{"formula": "K2NaLaF6", "sg": "I4/m", "xc": "DFT-r2SCAN", "remark": "doubtful", "hole conductivity effective mass (directional harmonic mean) [m_e]": 3.878}
{"formula": "wurtzite zinc selenide", "sg": "P6₃mc, hexagonal", "case": "-3% [112̄0] uniaxial strain", "xc": "DFT-r2SCAN", "hole conductivity effective mass (directional harmonic mean) [m_e]": 0.338, "total energy per atom referenced to zero strain [meV atom⁻¹]": 5.443, "tension-positive uniaxial stress [GPa]": -2.580, "measured": "unstrained ZnSe (zincblende, F-43m): hole mass = 0.6 m_e (300 K)"}
{"formula": "C2H5O3Re", "sg": "P21/c", "case": "at 1.5 GPa", "xc": "SG4", "remark": "doubtful", "hole conductivity effective mass (directional harmonic mean) [m_e]": 7.245}
{"formula": "Mg₂AsP₇", "sg": "P1, triclinic", "case": "-1% [001] uniaxial strain", "xc": "DFT-PBEsol", "remark": "doubtful: the gap is so narrow that the bands may be inverted", "hole conductivity effective mass (directional harmonic mean) [m_e]": 0.306}
{"formula": "SiSn", "sg": "F-43m", "case": "-0.75% biaxial strain in the (111) plane", "xc": "GLLB-SC", "hole conductivity effective mass (directional harmonic mean) [m_e]": 0.125}
{"formula": "C₁₄H₉I", "sg": "Pnma, orthorhombic", "xc": "vdW-DF3-opt1", "remark": "doubtful", "hole conductivity effective mass (directional harmonic mean) [m_e]": 2.706}
{"formula": "Zn4HgS2Te3", "sg": "Cm", "xc": "LAK", "hole conductivity effective mass (directional harmonic mean) [m_e]": 0.429}
{"formula": "AsCl5", "sg": "P63/mmc", "xc": "rev-vdW-DF2", "remark": "doubtful", "hole conductivity effective mass (directional harmonic mean) [m_e]": 3.475}
{"formula": "Ba2ZrO2Se2", "sg": "I4/mmm", "xc": "DFT-r2SCAN", "hole conductivity effective mass (directional harmonic mean) [m_e]": 0.454, "VRH shear modulus G [GPa]": 42.57, "polycrystalline Young's modulus (Hill) [GPa]": 106.1, "c11 [GPa]": 156.6, "c12 [GPa]": 85.91}
{"formula": "C₈H₁₂N₄", "sg": "P1̄, triclinic", "xc": "HSE06+D3", "remark": "doubtful", "hole conductivity effective mass (directional harmonic mean) [m_e]": 8.273}
{"formula": "cesium hexafluorobromate", "sg": "R3̄m, rhombohedral", "case": "-3% [0001] uniaxial strain", "xc": "DFT-HSE06", "remark": "doubtful", "hole conductivity effective mass (directional harmonic mean) [m_e]": 6.710}
{"formula": "Ge₂H₄O₂SSe", "sg": "Pc, monoclinic", "case": "pressure: 1 GPa", "xc": "GAM", "hole conductivity effective mass (directional harmonic mean) [m_e]": 1.095}